DFT results

2H-Si0.5Ge0.5 by DFT-PBEsol → cell volume per atom 21.4 Å³/atom